Calculated properties

Calculations on Pd5Pt3GeSi7 (Pm) with PBE (remark: doubtful: it includes the strain energy of another functional's geometry) yield a mixing energy relative to Pt₈GeSi₇ and Pd₈GeSi₇ in the Pm structure of -7.793 meV atom⁻¹.